Compound & Space group & System & Theory & Result \\
\hline
SnAs$_2$Se$_4$ & Cmcm, no. 63 & - & r2SCAN & tin 5s occupation number per atom 1.9; occupied Sn 5s band center relative to the valence band maximum -5.79 eV; tin 5p occupation number per atom 1.8; arsenic 4s occupation number per atom 1.9; occupied As 4s band center relative to the valence band maximum -10.41 eV; arsenic 4p occupation number per atom 2.7 \\
CoAl$_2$ & Fddd, no. 70 & - & r2SCAN & interband contribution to ε$_2$ at 0.5 eV 71; interband contribution to ε$_2$ at 0.75 eV 48; interband contribution to ε$_2$ at 1 eV 26; interband contribution to ε$_2$ at 1.25 eV 19; interband contribution to ε$_2$ at 1.5 eV 14; interband contribution to ε$_2$ at 2 eV 13 \\
Sr$_4$Zr$_3$TiO$_{12}$ & P-1, no. 2 & - & r2SCAN & dE_g/dP 22.0 meV/GPa; calculated bandgap volume deformation potential α$_V$ -3.62 eV; bulk modulus (K) 165 GPa \\
ScInO$_2$Cl$_2$ & Pmm2, no. 25 & - & r²SCAN+rVV10 & calculated smallest direct gap 4.16 eV \\
CuPtSbS$_3$ & P2$_1$2$_1$2$_1$, no. 19 & Mössbauer hyperfine parameters of 121Sb & r2SCAN & Sb IS vs. InSb -5.39 mm/s; Sb quadrupole coupling constant 9.36 mm/s; main component V$_{zz}$ of the EFG tensor at Sb -21.3 ×10²¹ V/m²; η$_Q$(Sb) 0.51 \\
AuIn$_3$Ga$_3$Ge$_2$ & P-62m, no. 189 & - & r2SCAN & gallium 4s occupation number per atom 1.3; centroid of the occupied Ga 4s PDOS (E$_F$ = 0) -5.52 eV; gallium 4p occupation number per atom 1.9; centroid of the occupied Ga 4p PDOS (E$_F$ = 0) -4.34 eV; germanium 4s occupation number per atom 1.4; centroid of the occupied Ge 4s PDOS (E$_F$ = 0) -8.06 eV \\
HfTiIr2 & P4/mmm & - & r2SCAN & density of states at the Fermi energy including spin-orbit interaction 0.82 per eV per atom; E$_{coh}$ (SOC) 6.79 eV atom⁻¹ \\
ScZr$_2$Rh & Immm, no. 71 & - & r2SCAN & unscreened plasma energy of the conduction electrons 4.19 eV; minimum Drude plasma frequency over polarization directions 3.36 eV; lowest volume plasmon energy E$_p$ 9.79 eV; plasmonic quality factor −ε$_1$/ε$_2$ at 633 nm 0.14; solar-weighted absorptance of an optically thick sample 40 %; light transmittance τ$_v$ of a 10 nm layer 21 % \\
MgTi2MnIr2Al2 & P-4m2 & - & r²SCAN + spin-orbit coupling & MAE per unit volume 1.00 MJ/m³; magnetocrystalline anisotropy energy 0.74 meV per magnetic atom \\
HoCoC & P4$_2$/mmc, no. 131 & - & r2SCAN & holmium 5d occupation number per atom 2.1; cobalt 3d occupation number per atom 7.6; centroid of the occupied Co 3d PDOS (E$_F$ = 0) -2.54 eV; carbon 2p occupation number per atom 3.4; centroid of the occupied C 2p PDOS (E$_F$ = 0) -3.40 eV \\
BaZn$_3$Sb$_3$ & P6$_3$/m, no. 176 & - & r²SCAN+rVV10 & interband contribution to ε$_2$ at 0.5 eV 18; interband contribution to ε$_2$ at 0.75 eV 13; interband contribution to ε$_2$ at 1 eV 9.3; interband contribution to ε$_2$ at 1.25 eV 8.7; interband contribution to ε$_2$ at 1.5 eV 5.5; interband contribution to ε$_2$ at 2 eV 4.4 \\
Ti$_5$Ga$_2$As$_2$ & Cmce, no. 64 & - & r2SCAN & arsenic 4s occupation number per atom 1.6; centroid of the occupied As 4s PDOS (E$_F$ = 0) -11.68 eV; arsenic 4p occupation number per atom 3.9; centroid of the occupied As 4p PDOS (E$_F$ = 0) -3.72 eV \\